Computed values

We ran PBE+D3(BJ) on alpha-SnO in P4/nmm and found that its a-axis length is 3.838 Å, its cell parameter along the c axis is 4.746 Å, its density is 6.400 g/cc, its average nearest-neighbor distance ⟨dNN⟩ is 2.243 Å, its shortest center-to-vertex distance in the O coordination polyhedron is 2.243 Å and its maximum first-shell O–neighbour separation r_max is 2.243 Å. Experiment gives it a = 3.793 Å (litharge type (B10)) and a density of 6.45 g/cm³ (tP4).